r2SCAN+rVV10 run on Sn5ZnMg2O8 (Pmm2) finished: E_f = -1.64 eV atom⁻¹
HSE run on NbTa7C4 (P3m1) finished: E_f = -0.78 eV atom⁻¹
rMS-RPBEl run on Cs4HF2Br (Pmmm) (remark: doubtful: it includes the strain energy of another functional's geometry) finished: E_f = -1.67 eV atom⁻¹
r²SCAN run on Cr2Ti5C2N5 (R3m) (remark: doubtful: it includes the strain energy of another functional's geometry) finished: E_f = -1.37 eV atom⁻¹
HSE run on MoVTa (P4/nmm) (remark: doubtful: it includes the strain energy of another functional's geometry) finished: E_f = -0.09 eV atom⁻¹
GGA-PBEsol run on SnSiGe4C2 (Pm) finished: E_f = 0.45 eV atom⁻¹
SevenNet-0 (machine-learned potential) run on InAu4Sb3O8 (R-3m) finished: E_f = -0.71 eV atom⁻¹
r²SCAN run on IrZrBa (P4/nmm) finished: E_f = -0.56 eV atom⁻¹
optB88-vdW run on HfMnAs2 (P-3m1) (remark: doubtful: it includes the strain energy of another functional's geometry) finished: E_f = -0.52 eV atom⁻¹
GGA-PBEsol run on Cu5Ni2Co3 (P3m1) finished: E_f = 0.04 eV atom⁻¹
r²SCAN run on RuWV4 (P4/mmm) finished: E_f = -0.25 eV atom⁻¹
GGA-PBEsol run on CaZnPH (P63mc) finished: E_f = -0.74 eV atom⁻¹
r²SCAN run on CuNiTe (F-43m) (remark: doubtful: it includes the strain energy of another functional's geometry) finished: E_f = -0.08 eV atom⁻¹
GGA-PBEsol run on Ni3Hf8Ge (P422) finished: E_f = -0.41 eV atom⁻¹
HSE run on AuAg4MgCa (I-4m2) finished: E_f = -0.27 eV atom⁻¹
HSE run on SrMgGe3 (Cmcm) (remark: doubtful: it includes the strain energy of another functional's geometry) finished: E_f = -0.30 eV atom⁻¹